Q: What does r²SCAN on r²SCAN+rVV10 geometries give for a surface W atom (bonded to 10 W, and to As of the adsorbate; 0.1 Å above the adsorbate-free surface's top heavy atom) beside reacted AsH3 (split into As (on W) and 3 × H (on W)) on bare W(110) (coverage 0.88 per nm²) (remark: other products may be lower)?
A: The Bader charge of W (ground state) is 0.10 e and the Bader charge of W (with the core hole, counting its charge) is -0.47 e.